First-principles data

DFT-HSE06 gives Mn on Si's site in Si2N2O (space group Cmc21) (charge 0, spin 3/2, about C1 symmetry, nucleus: Si with 1 O at 1.62 Å and 3 N at 1.71 to 1.73 Å, 3.03 Å from the atom with the most spin) (remark: the isotropic part lacks core polarization) an eigenvalue of A(²⁹Si) closest to zero of -4.60 MHz, a ²⁹Si hyperfine parameter A2 (principal values ordered by magnitude) of -4.99 MHz and a largest-magnitude principal value of the ²⁹Si hyperfine tensor of -7.46 MHz.
DFT-HSE06 gives S on C's site next to vanadium (V, which isn't a vacancy) on Si's site in 4H-SiC (space group P63mc) (4H polytype, charge +1, spin 1, on the quasi-cubic site of C and the quasi-cubic site of Si, about C3v symmetry, nucleus: Si with 4 C at 1.85 to 1.93 Å, 2.71 Å from the atom with the most spin, mean of 3 alike) (remark: the isotropic part lacks core polarization) an eigenvalue of A(²⁹Si) closest to zero of -16.6 MHz, a ²⁹Si hyperfine parameter A2 (principal values ordered by magnitude) of -17.3 MHz and a largest-magnitude principal value of the ²⁹Si hyperfine tensor of -19.5 MHz.